Computed values

According to DFT-PBEsol, Zn₂SrGe₂ in I4/mmm, tetragonal has a ΔHf of -0.39 eV atom⁻¹. At the PET-OMat-S (machine-learned potential) level, molybdenum monophosphide in P6₃/mmc, hexagonal shows a ΔHf of -0.64 eV atom⁻¹. At the revPBE+D3(BJ) level, CdMg3F8 in C2/m shows a ΔHf of -3.06 eV atom⁻¹. According to SevenNet-l3i5 (machine-learned potential), TaCs₂PAs in Immm, orthorhombic (remark: doubtful: it relaxed to a cell whose proportions differ from the given one's by over 8%) has a ΔHf of -0.09 eV atom⁻¹. According to DFT-PBE, cubic BaZrO3 in Pm-3m (started as R3m) (remark: doubtful: it includes the strain energy of another functional's geometry) has a ΔHf of -3.28 eV atom⁻¹. Experiment gives it a formation enthalpy of -1779.5 kJ/mol (298 K). According to DFT-PBE, TiSnPb₂O₆ in P4mm, tetragonal has a ΔHf of -1.83 eV atom⁻¹. According to PBE+D3, AlCuAsBr in R3m, rhombohedral has a ΔHf of -0.11 eV atom⁻¹. According to SevenNet-0 (machine-learned potential), NbTaAg₂O₆ in P4/mmm, tetragonal has a ΔHf of -1.89 eV atom⁻¹.